We ran DFT-LDA on the (100) alpha-cesium hydrogen fluoride surface (15.3 Å thick) and found that its calculated smallest direct gap is 6.394 eV.
We ran DFT (PBEsol) on Sr2ZrSnO6 (Fm-3m) and found that its density is 5.811 g/cm³, its mean distance to the nearest neighbour is 2.212 Å, its lattice constant a is 8.193 Å and its mean distance from Sr to its 12 nearest neighbours is 2.897 Å.